Computed values

* tetragonal Ca2Cu4SnSb3 (P-4m2): r²SCAN Fermi-level DOS projected onto Ca 3d orbitals (per eV per Ca atom) 0.18, Fermi-level DOS projected onto Cu 3d orbitals (per eV per Cu atom) 0.13, Fermi-level DOS projected onto Sn 5s orbitals (per eV per Sn atom) 0.14, Fermi-level DOS projected onto Sn 5p orbitals (per eV per Sn atom) 0.40, Fermi-level DOS projected onto Sb 5s orbitals (per eV per Sb atom) 0.032, Fermi-level DOS projected onto Sb 5p orbitals (per eV per Sb atom) 0.41
* hexagonal ErFe6Ge6 (P6/mmm): r²SCAN Fermi-level DOS projected onto Er 5d orbitals (per eV per Er atom) 0.60, Fermi-level DOS projected onto Fe 3d orbitals (per eV per Fe atom) 0.52, Fermi-level DOS projected onto Ge 4s orbitals (per eV per Ge atom) 0.035, Fermi-level DOS projected onto Ge 4p orbitals (per eV per Ge atom) 0.16
* hexagonal SrSc5In3 (P63/mcm): r²SCAN Fermi-level DOS projected onto Sc 3d orbitals (per eV per Sc atom) 1.09, Fermi-level DOS projected onto Sr 4d orbitals (per eV per Sr atom) 0.42, Fermi-level DOS projected onto In 5s orbitals (per eV per In atom) 0.005, Fermi-level DOS projected onto In 5p orbitals (per eV per In atom) 0.15
* tetragonal Ni9CuSn2 (P4/mmm): r²SCAN Fermi-level DOS projected onto Ni 3d orbitals (per eV per Ni atom) 0.92, Fermi-level DOS projected onto Cu 3d orbitals (per eV per Cu atom) 0.37, Fermi-level DOS projected onto Sn 5s orbitals (per eV per Sn atom) 0.087, Fermi-level DOS projected onto Sn 5p orbitals (per eV per Sn atom) 0.19
* monoclinic Y4Fe3C5 (C2/m): r²SCAN Fermi-level DOS projected onto Y 4d orbitals (per eV per Y atom) 0.38, Fermi-level DOS projected onto Fe 3d orbitals (per eV per Fe atom) 0.47, Fermi-level DOS projected onto C 2p orbitals (per eV per C atom) 0.17
* Y2Ni3PtAs4 (P-4m2): r²SCAN Fermi-level DOS projected onto Y 4d orbitals (per eV per Y atom) 0.37, Fermi-level DOS projected onto Ni 3d orbitals (per eV per Ni atom) 0.51, Fermi-level DOS projected onto Pt 5d orbitals (per eV per Pt atom) 0.34, Fermi-level DOS projected onto As 4s orbitals (per eV per As atom) 0.035, Fermi-level DOS projected onto As 4p orbitals (per eV per As atom) 0.26
* orthorhombic Rh5Ga2As (Pbam): r²SCAN Fermi-level DOS projected onto Rh 4d orbitals (per eV per Rh atom) 0.97, Fermi-level DOS projected onto Ga 4s orbitals (per eV per Ga atom) 0.020, Fermi-level DOS projected onto Ga 4p orbitals (per eV per Ga atom) 0.069, Fermi-level DOS projected onto As 4s orbitals (per eV per As atom) 0.027, Fermi-level DOS projected onto As 4p orbitals (per eV per As atom) 0.15
* tetragonal AgAsSe2 (P4mm): r²SCAN Fermi-level DOS projected onto Ag 4d orbitals (per eV per Ag atom) 0.018, Fermi-level DOS projected onto As 4s orbitals (per eV per As atom) 0.012, Fermi-level DOS projected onto As 4p orbitals (per eV per As atom) 0.024, Fermi-level DOS projected onto Se 4p orbitals (per eV per Se atom) 0.048
* orthorhombic Au6ZnAl2 (Fmmm): r²SCAN Fermi-level DOS projected onto Au 5d orbitals (per eV per Au atom) 0.073, Fermi-level DOS projected onto Zn 3d orbitals (per eV per Zn atom) 0.006, Fermi-level DOS projected onto Al 3p orbitals (per eV per Al atom) 0.30
* rhombohedral Ba2Ag15Sn2 (R-3m): r²SCAN Fermi-level DOS projected onto Ba 5d orbitals (per eV per Ba atom) 0.80, Fermi-level DOS projected onto Ag 4d orbitals (per eV per Ag atom) 0.052, Fermi-level DOS projected onto Sn 5s orbitals (per eV per Sn atom) 0.036, Fermi-level DOS projected onto Sn 5p orbitals (per eV per Sn atom) 0.61
* Pd5In2Ge (Pbam): r²SCAN Fermi-level DOS projected onto Pd 4d orbitals (per eV per Pd atom) 0.25, Fermi-level DOS projected onto In 5s orbitals (per eV per In atom) 0.048, Fermi-level DOS projected onto In 5p orbitals (per eV per In atom) 0.39, Fermi-level DOS projected onto Ge 4s orbitals (per eV per Ge atom) 0.089, Fermi-level DOS projected onto Ge 4p orbitals (per eV per Ge atom) 0.28
* rhombohedral Rb2IrNb3O12 (R-3m): r²SCAN Fermi-level DOS projected onto Ir 5d orbitals (per eV per Ir atom) 1.73, Fermi-level DOS projected onto Nb 4d orbitals (per eV per Nb atom) 0.036, Fermi-level DOS projected onto O 2p orbitals (per eV per O atom) 0.31
* monoclinic Ag8In2Ga3 (P2/m): r²SCAN Fermi-level DOS projected onto Ag 4d orbitals (per eV per Ag atom) 0.051, Fermi-level DOS projected onto In 5s orbitals (per eV per In atom) 0.070, Fermi-level DOS projected onto In 5p orbitals (per eV per In atom) 0.51, Fermi-level DOS projected onto Ga 4s orbitals (per eV per Ga atom) 0.096, Fermi-level DOS projected onto Ga 4p orbitals (per eV per Ga atom) 0.33
* tetragonal CaMg2Ga (P4/nmm): r²SCAN Fermi-level DOS projected onto Ca 3d orbitals (per eV per Ca atom) 0.35, Fermi-level DOS projected onto Ga 4s orbitals (per eV per Ga atom) 0.027, Fermi-level DOS projected onto Ga 4p orbitals (per eV per Ga atom) 0.71
* tetragonal Pd12CuIn3 (P4/mmm): r²SCAN Fermi-level DOS projected onto Pd 4d orbitals (per eV per Pd atom) 0.70, Fermi-level DOS projected onto Cu 3d orbitals (per eV per Cu atom) 0.19, Fermi-level DOS projected onto In 5s orbitals (per eV per In atom) 0.15, Fermi-level DOS projected onto In 5p orbitals (per eV per In atom) 0.16
* austenite (Fe): r²SCAN Fermi-level DOS projected onto Fe 3d orbitals (per eV per Fe atom) 0.63
* PdInBi (F-43m): r²SCAN Fermi-level DOS projected onto Pd 4d orbitals (per eV per Pd atom) 0.21, Fermi-level DOS projected onto In 5s orbitals (per eV per In atom) 0.15, Fermi-level DOS projected onto In 5p orbitals (per eV per In atom) 0.23, Fermi-level DOS projected onto Bi 6s orbitals (per eV per Bi atom) 0.043, Fermi-level DOS projected onto Bi 6p orbitals (per eV per Bi atom) 0.39
* tetragonal La10Sn4N3 (I4/mmm): r²SCAN Fermi-level DOS projected onto La 5d orbitals (per eV per La atom) 0.82, Fermi-level DOS projected onto La 4f orbitals (per eV per La atom) 0.13, Fermi-level DOS projected onto Sn 5s orbitals (per eV per Sn atom) 0.009, Fermi-level DOS projected onto Sn 5p orbitals (per eV per Sn atom) 0.26, Fermi-level DOS projected onto N 2p orbitals (per eV per N atom) 0.064
* tetragonal CuAuGa4 (P4/mmm): r²SCAN Fermi-level DOS projected onto Cu 3d orbitals (per eV per Cu atom) 0.083, Fermi-level DOS projected onto Au 5d orbitals (per eV per Au atom) 0.081, Fermi-level DOS projected onto Ga 4s orbitals (per eV per Ga atom) 0.083, Fermi-level DOS projected onto Ga 4p orbitals (per eV per Ga atom) 0.27
* rhombohedral Mg2Pt3Ge (R-3m): r²SCAN Fermi-level DOS projected onto Pt 5d orbitals (per eV per Pt atom) 0.21, Fermi-level DOS projected onto Ge 4s orbitals (per eV per Ge atom) 0.019, Fermi-level DOS projected onto Ge 4p orbitals (per eV per Ge atom) 0.46
* rhombohedral Ca3Ir2Zn (R-3c): r²SCAN Fermi-level DOS projected onto Ca 3d orbitals (per eV per Ca atom) 0.22, Fermi-level DOS projected onto Ir 5d orbitals (per eV per Ir atom) 0.35, Fermi-level DOS projected onto Zn 3d orbitals (per eV per Zn atom) 0.014
* monoclinic Sr3Au4Ga2 (C2/m): r²SCAN Fermi-level DOS projected onto Sr 4d orbitals (per eV per Sr atom) 0.50, Fermi-level DOS projected onto Au 5d orbitals (per eV per Au atom) 0.073, Fermi-level DOS projected onto Ga 4s orbitals (per eV per Ga atom) 0.051, Fermi-level DOS projected onto Ga 4p orbitals (per eV per Ga atom) 0.94
* Pt3Au5 (Cmmm): r²SCAN Fermi-level DOS projected onto Pt 5d orbitals (per eV per Pt atom) 0.63, Fermi-level DOS projected onto Au 5d orbitals (per eV per Au atom) 0.16
* orthorhombic Au2InSn (Pmmn): r²SCAN Fermi-level DOS projected onto Au 5d orbitals (per eV per Au atom) 0.072, Fermi-level DOS projected onto In 5s orbitals (per eV per In atom) 0.094, Fermi-level DOS projected onto In 5p orbitals (per eV per In atom) 0.31, Fermi-level DOS projected onto Sn 5s orbitals (per eV per Sn atom) 0.075, Fermi-level DOS projected onto Sn 5p orbitals (per eV per Sn atom) 0.41
* Eu2ZnVO2S2 (P3m1): r²SCAN Fermi-level DOS projected onto Eu 5d orbitals (per eV per Eu atom) 0.042, Fermi-level DOS projected onto Eu 4f orbitals (per eV per Eu atom) 1.07, Fermi-level DOS projected onto Zn 3d orbitals (per eV per Zn atom) 0.001, Fermi-level DOS projected onto V 3d orbitals (per eV per V atom) 0.26, Fermi-level DOS projected onto O 2p orbitals (per eV per O atom) 0.031, Fermi-level DOS projected onto S 3p orbitals (per eV per S atom) 0.010
* tetragonal WNi5Zn4 (P4/mmm): r²SCAN Fermi-level DOS projected onto W 5d orbitals (per eV per W atom) 0.79, Fermi-level DOS projected onto Ni 3d orbitals (per eV per Ni atom) 0.42, Fermi-level DOS projected onto Zn 3d orbitals (per eV per Zn atom) 0.011
* tetragonal ordered Ba0.5Sr1.5Mg (P4mm): r²SCAN Fermi-level DOS projected onto Ba 5d orbitals (per eV per Ba atom) 1.13, Fermi-level DOS projected onto Sr 4d orbitals (per eV per Sr atom) 1.01
* rhombohedral Ti3TaSe8 (R-3m): r2SCAN+rVV10 Fermi-level DOS projected onto Ti 3d orbitals (per eV per Ti atom) 0.88, Fermi-level DOS projected onto Ta 5d orbitals (per eV per Ta atom) 1.01, Fermi-level DOS projected onto Se 4p orbitals (per eV per Se atom) 0.14
* Pd2Pt5Sb (Pbam): r²SCAN Fermi-level DOS projected onto Pd 4d orbitals (per eV per Pd atom) 0.70, Fermi-level DOS projected onto Pt 5d orbitals (per eV per Pt atom) 0.80, Fermi-level DOS projected onto Sb 5s orbitals (per eV per Sb atom) 0.13, Fermi-level DOS projected onto Sb 5p orbitals (per eV per Sb atom) 0.24
* tetragonal La2Ir4Ga3Al (P-4m2): r²SCAN Fermi-level DOS projected onto La 5d orbitals (per eV per La atom) 0.44, Fermi-level DOS projected onto La 4f orbitals (per eV per La atom) 0.063, Fermi-level DOS projected onto Ir 5d orbitals (per eV per Ir atom) 0.32, Fermi-level DOS projected onto Ga 4s orbitals (per eV per Ga atom) 0.056, Fermi-level DOS projected onto Ga 4p orbitals (per eV per Ga atom) 0.27, Fermi-level DOS projected onto Al 3p orbitals (per eV per Al atom) 0.36
* cubic Rb4Ag3NpBr12 (Im-3m): r2SCAN+U Fermi-level DOS projected onto Ag 4d orbitals (per eV per Ag atom) 0.36, Fermi-level DOS projected onto Np 6d orbitals (per eV per Np atom) 0.016, Fermi-level DOS projected onto Np 5f orbitals (per eV per Np atom) 0.032, Fermi-level DOS projected onto Br 4p orbitals (per eV per Br atom) 0.18
* orthorhombic Nb4V2Si5 (Ibam): r²SCAN Fermi-level DOS projected onto Nb 4d orbitals (per eV per Nb atom) 0.82, Fermi-level DOS projected onto V 3d orbitals (per eV per V atom) 1.03, Fermi-level DOS projected onto Si 3p orbitals (per eV per Si atom) 0.098